Crystal, Symmetry, Theory, Reflectance at 450 nm [%], Reflectance at 550 nm [%], Reflectance at 633 nm [%], Reflectance at 650 nm [%]
Fe6ZnGe, P-6m2, r²SCAN, 56, 56, 57, 58
Mo11 V1, Immm, r²SCAN, 59, 59, 61, 61